| crystal | symmetry | system | theory | remark | result |
|---|---|---|---|---|---|
| β-Ga2O3 | - | interstitial carbon (C_i), net spin 0 μB at charge +4 and 1 μB at charge +3 | r2SCAN | one charge is never the lowest (negative U); such values missed their lab check | Franck–Condon energy EFC in final charge state +4, from the ground-state geometry of initial charge state +3 2.09 eV; SHR in charge state +4, from the geometry of charge state +3 45; effective harmonic phonon energy of the q = +4 potential energy curve in the +4/+3 configuration coordinate diagram 43 meV; effective harmonic phonon energy of the q = +3 potential energy curve in the +4/+3 configuration coordinate diagram 46 meV |
| cubic Ta | Im-3m | Y substituting for Ta at the (112) coherent twin boundary, after sliding sideways from the ideal structure | r2SCAN | not checked against measurements; the reference site may not be converged | segregation energy at the site closest to the fault plane (negative = bound) -0.219 eV |